{"formula": "IrRh3", "sg": "Pm-3m, No. 221", "xc": "PBEsol", "electronic DOS in a window of about ±0.2 eV centered on the Fermi energy [states/eV per atom]": 1.229, "average Fermi velocity [10⁵ m/s]": 5.208}
{"formula": "Mo2TaZr", "sg": "Fm-3m, No. 225", "xc": "LDA (VWN)", "electronic DOS in a window of about ±0.2 eV centered on the Fermi energy [states/eV per atom]": 1.159, "average Fermi velocity [10⁵ m/s]": 5.182}
{"formula": "InN2Ti7", "sg": "Fm-3m, No. 225", "xc": "PBEsol", "electronic DOS in a window of about ±0.2 eV centered on the Fermi energy [states/eV per atom]": 1.044, "VRH shear modulus G [GPa]": 75.08, "Young's modulus (Voigt–Reuss–Hill average) [GPa]": 196.6, "C11 [GPa]": 274.8, "C12 [GPa]": 119.9, "C44 [GPa]": 73.55}
{"formula": "CGeY2", "sg": "R-3m, No. 166", "case": "on the lattice of Y2SnC", "xc": "HSE06", "electronic DOS in a window of about ±0.2 eV centered on the Fermi energy [states/eV per atom]": 0.202, "average Fermi velocity [10⁵ m/s]": 8.343}
{"formula": "Pd7V", "sg": "I4/mmm, No. 139", "case": "+2% uniaxial strain along [110], other dimensions held", "xc": "optB88-vdW", "electronic DOS in a window of about ±0.2 eV centered on the Fermi energy [states/eV per atom]": 1.013}
{"formula": "CaF2-type CoSi2", "case": "-2% uniaxial strain along [111]", "xc": "LAK", "electronic DOS in a window of about ±0.2 eV centered on the Fermi energy [states/eV per atom]": 0.326, "average Fermi velocity [10⁵ m/s]": 7.696, "energy relative to the unstrained structure [meV atom⁻¹]": 4.201, "applied uniaxial stress (σ > 0 for tension) [GPa]": -5.303}
{"formula": "GaIn", "sg": "P4/mmm, No. 123", "case": "on the lattice of InSn", "xc": "LDA", "electronic DOS in a window of about ±0.2 eV centered on the Fermi energy [states/eV per atom]": 0.475}
{"formula": "Gd2BiO2", "sg": "I4/mmm", "case": "+1% uniaxial strain along [001]", "xc": "LDA", "electronic DOS in a window of about ±0.2 eV centered on the Fermi energy [states/eV per atom]": 0.149, "DOS spin polarization near EF [%]": -16.19, "maximum site-projected spin moment [μ_B]": 6.856}